Simulation summary

HSE12s predicts that WV2ZrN2 (P2_1/m, monoclinic) has a calculated E_gap of 0.00 eV.
rev-vdW-DF2 gives IrNa2F6 (P-31m, trigonal) (under 5 GPa pressure) an atomic volume of 12.3 A^3/atom.
r2SCAN predicts that Cr6SnSi (R-3) has a lattice constant a of 6.552 Å, a c-axis lattice parameter of 8.026 Å and a crystal density of 7.660 g/cm3.
PBEsol gives NiPtCoFe (Pmmm, orthorhombic) (+0.5% (001) biaxial strain) a calculated E_gap of 0.00 eV.
HSE06 gives In3PtPd2Ti3 (P-62m, hexagonal) (+3.6% strain along the [0001] axis, no transverse cell relaxation) a density of electronic states g(E) within roughly 0.2 eV on either side of the Fermi level of 0.296 states/eV per atom, a spin polarization around the Fermi energy of -16.83 % and a largest local magnetic moment (spin contribution) of 0.764 μB.
PET-OMat-S (machine-learned potential) gives Be3Cd4S6Se (R3m, rhombohedral) an atomic volume of 21.3 A^3/atom.
HSE06 predicts that Al6Ba4O12Te (I-43m, cubic) (in the Sr4Al6O12Te lattice) has a calculated E_gap of 3.99 eV.
PET-MAD-S 1.6 (machine-learned potential) gives InScPo2 (P-3m1, trigonal) an atomic volume of 33.8 A^3/atom.
As measured, CS14 (rhombohedral, R-3m) at ambient pressure has a = 10.668, c = 11.551 Å (single crystal, X-ray diffraction). r²SCAN+D3(BJ) gives CS14 (R-3m, rhombohedral) (under 4.5 GPa pressure) a lattice constant a of 9.994 Å, a c-axis lattice parameter of 10.83 Å, a crystal density of 2.450 g/cm3, a mean nearest-neighbour distance of 1.946 Å, a shortest C–neighbor distance in the first coordination shell of 1.550 Å and a maximum first-shell bond length around carbon of 1.550 Å.
PBEsol gives CuAgPdS4 (Imma, orthorhombic) a calculated E_gap of 0.00 eV.
PBEsol predicts that Pd2Cd (C2/m) (on the lattice of Pd2In) has a Debye temperature (elastic) of 265.7 K.
HSE06 gives Hg2Mg2SSe3 (P3m1, trigonal) (in the Mg2Cd2SSe3 lattice) an elastic modulus C33 of 85.54 GPa, an elastic modulus C44 of 14.57 GPa, a Poisson's ratio (Voigt–Reuss–Hill average) of 0.361, a polycrystalline longitudinal elastic wave velocity vl of 3.700 km/s, a speed of sound (shear waves, polycrystal) of 1.728 km/s and a Debye temperature (elastic) of 193.7 K.